Computed values

Formula, Case, Method, Remark, Result
low-cristobalite SiO₂ (101) facet terminated by single silanols at 4.9/nm², "surface O atom (bonded to H and Si, and to Mn of the adsorbate; level with the adsorbate-free surface's top heavy atom) beside the adsorbed product of the step O-H* + Mn(EtCp)2 → O-Mn(EtCp)* + EtCpH, adsorbate coverage of 0.61 per nm²", HSE06 ΔSCF on r2SCAN+rVV10 geometries, "its lab check passed, but had no case like this; the product may have lower forms", "O 1s BE (vs. E_vac of the adsorbate-free surface, one-point calibration to experiment) 539.16 eV; O 1s binding energy shift relative to the substrate peak 1.20 eV"
a-HfO₂ (6.7 OH/nm²), "surface O atom (bonded to 2 Hf, and to Ta of the adsorbate; 1.2 Å below the adsorbate-free surface's top heavy atom) beside the adsorbed product of the step O-H* + Ta(NMe2)5 → O-Ta(NMe2)4* + HNMe2, adsorbate coverage of 0.84 per nm²", r2SCAN ΔSCF on r2SCAN+rVV10 geometries, "its lab check passed, but had no case like this; one small patch, and a learned potential made the glass; the product may have lower forms", "O 1s BE (vs. E_vac of the adsorbate-free surface, one-point calibration to experiment) 534.69 eV; O 1s binding energy shift relative to the substrate peak 0.34 eV; O 1s BE shift from the substrate line (initial-state part only) 0.40 eV; final-state component of the O 1s CLS (referenced to the substrate line) -0.06 eV"
(001)-oriented anatase TiO₂ after surface hydroxylation (4.7 × 10¹⁴ terminal OH groups/cm²), "surface O atom (bonded to Ti, and to Ti of the adsorbate; 0.1 Å above the adsorbate-free surface's top heavy atom; one of 2 alike) beside the adsorbed product of the step O-H* + O-Ti(C5H5)(NMe2)2* → (O)2Ti(C5H5)(NMe2)* + HNMe2 (earlier: TiCp(NMe2)3 binds at O-H and loses NMe2 as HNMe2), adsorbate coverage of 0.78 per nm²", HSE06 ΔSCF on r2SCAN+rVV10 geometries, "its lab check passed, but had no case like this; the real surface's full reconstruction is left out; the product may have lower forms", "O 1s BE (vs. E_vac of the adsorbate-free surface, one-point calibration to experiment) 535.50 eV; O 1s binding energy shift relative to the substrate peak -0.26 eV"
"α-Al₂O₃ (0001) (hydroxylated, bridging OH: 15.3 nm⁻²)", "surface O atom (bonded to H and 2 Al, and to Al of the adsorbate; 0.1 Å above the adsorbate-free surface's top heavy atom; one of 2 alike) beside the adsorbed product of the step O-H* + AlBr3 → O-AlBr2* + HBr, adsorbate coverage of 0.73 per nm²", r2SCAN ΔSCF on r2SCAN+rVV10 geometries, "its lab check passed, but had no case like this; the product may have lower forms", "O 1s BE (vs. E_vac of the adsorbate-free surface, one-point calibration to experiment) 536.58 eV; O 1s binding energy shift relative to the substrate peak 2.34 eV; O 1s BE shift from the substrate line (initial-state part only) 1.80 eV; final-state component of the O 1s CLS (referenced to the substrate line) 0.54 eV"
"(0001) face of wurtzite-structure ZnO after hydroxylation, carrying 5.6 OH bridges per nm²", "surface O atom (bonded to 2 Zn, and to Zn of the adsorbate; 0.2 Å above the adsorbate-free surface's top heavy atom) beside the adsorbed product of the step O-ZnMe* + H2O → O-Zn(OH)* + CH4 (earlier: ZnMe2 binds at O-H and loses Me as CH4), adsorbate coverage of 0.92 per nm²", r2SCAN ΔSCF on r2SCAN+rVV10 geometries, "its lab check passed, but had no case like this; the slab has an unscreened polarization field; the slab's own field lowers the top's lines by roughly 0.2 eV against the substrate's; the product may have lower forms", "O 1s BE (vs. E_vac of the adsorbate-free surface, one-point calibration to experiment) 532.55 eV; O 1s binding energy shift relative to the substrate peak -0.73 eV; O 1s BE shift from the substrate line (initial-state part only) -0.63 eV"
(1̄11)-oriented monoclinic ZrO₂ after surface hydroxylation (4.5 × 10¹⁴ OH/cm² in bridging sites), "surface O atom (bonded to 3 Zr, and to Si of the adsorbate; 0.6 Å below the adsorbate-free surface's top heavy atom) beside intact adsorbed Si2Cl6, adsorbate coverage of 0.75 per nm²", r2SCAN ΔSCF on r2SCAN+rVV10 geometries, "its lab check passed, but had no case like this; partly dissociated, with a bond stretched by over 18%; a bond of the surface opens", "O 1s BE (vs. E_vac of the adsorbate-free surface, one-point calibration to experiment) 535.54 eV; O 1s binding energy shift relative to the substrate peak 0.88 eV; O 1s BE shift from the substrate line (initial-state part only) 0.55 eV; final-state component of the O 1s CLS (referenced to the substrate line) 0.33 eV"